{"formula": "SrAuAg", "sg": "No. 187", "case": "(11-20) surface, film thickness 9.4 Å", "xc": "DFT (PBEsol)", "remark": "doubtful", "work function Φ [eV]": 3.46}
{"formula": "Hf2ZrTiN4", "sg": "No. 123", "case": "O dopant on a N site (O_N) (next to 4 Hf and 2 Zr), substituted fraction x = 1/16", "xc": "HSE12s", "mean density of states in a window of roughly ±0.4 eV centred on E_F [states/eV per atom]": 0.315}
{"formula": "In2SbP", "sg": "P-4m2", "xc": "MACE-MPA-0 (machine-learned potential)", "B_0 [GPa]": 49}
{"formula": "Y2Ni3Cu", "sg": "No. 194", "xc": "DFT (PBEsol)", "ΔH_f [eV per atom]": -0.37}
{"formula": "Pd4CuIn3", "sg": "P4/mmm", "xc": "r2SCAN meta-GGA", "unit-cell edge length a [angstrom]": 3.221, "unit-cell parameter c [angstrom]": 12.66, "theoretical density [g/cm3]": 10.54, "average nearest-neighbor distance [angstrom]": 2.754, "average distance d_avg from Cu to the 14 nearest atoms [angstrom]": 2.871}
{"formula": "chalcopyrite cadmium tin arsenide", "xc": "vdW-DF-cx", "theoretical ε(lowest unoccupied) − ε(highest occupied) [eV]": 0.018}
{"formula": "Pd8In", "sg": "No. 139", "xc": "PET-OMAD-S (machine-learned potential)", "B_0 [GPa]": 182}
{"formula": "TaW3", "sg": "No. 71", "xc": "r2SCAN meta-GGA", "unit-cell edge length a [angstrom]": 3.194, "length of lattice vector b [angstrom]": 4.517, "unit-cell parameter c [angstrom]": 9.051, "theoretical density [g/cm3]": 18.63, "average nearest-neighbor distance [angstrom]": 2.750, "minimum nearest-neighbour distance [angstrom]": 2.744}